{"formula": "LiCa₄Tl₃", "sg": "R3̄m", "xc": "DFT-r2SCAN", "bulk modulus [GPa]": 32}
{"formula": "palladium dioxide", "sg": "Pa3̄", "xc": "r2SCAN+rVV10", "bulk modulus [GPa]": 251}
{"formula": "germanium tetrabromide", "sg": "P4̄3m", "xc": "r2SCAN+rVV10", "bulk modulus [GPa]": 5}
{"formula": "Zr₁₀Al₉C₁₆", "sg": "P6₃/mmc", "xc": "DFT-PBEsol", "bulk modulus [GPa]": 207}
{"formula": "Tb4YN3", "sg": "P63/mmc", "xc": "DFT-r2SCAN", "bulk modulus [GPa]": 93}
{"formula": "MoTcAlB₂", "sg": "Cmcm", "xc": "DFT-r2SCAN", "bulk modulus [GPa]": 263}
{"formula": "LiSrO", "sg": "P4/nmm", "xc": "DFT-PBEsol", "bulk modulus [GPa]": 46}
{"formula": "Tl₂Sb₃AsO₁₂", "sg": "P312", "xc": "r2SCAN+rVV10", "bulk modulus [GPa]": 110}
{"formula": "GdLuO₃", "sg": "Ibca", "xc": "DFT-r2SCAN", "bulk modulus [GPa]": 151}
{"formula": "Ba₂CeCd₂As₄", "sg": "R3̄m", "xc": "DFT-r2SCAN", "bulk modulus [GPa]": 53}
{"formula": "KCd₂AlTe₄", "sg": "Pmn2₁", "xc": "DFT-r2SCAN", "bulk modulus [GPa]": 28}
{"formula": "MgAuSb", "sg": "F4̄3m", "xc": "r2SCAN+rVV10", "bulk modulus [GPa]": 83}
{"formula": "Be₃GePN₅", "sg": "P1", "xc": "DFT-r2SCAN", "bulk modulus [GPa]": 221}
{"formula": "BeSiPON₃", "sg": "P2₁/m", "xc": "DFT-r2SCAN", "bulk modulus [GPa]": 220}
{"formula": "ordered Sn₀.₁₂₅Ge₀.₃₇₅Si₀.₅", "sg": "I4̄2m", "xc": "DFT-r2SCAN", "bulk modulus [GPa]": 78}
{"formula": "V₁₂Al₃C₈", "sg": "P6₃/mcm", "xc": "DFT-r2SCAN", "bulk modulus [GPa]": 212}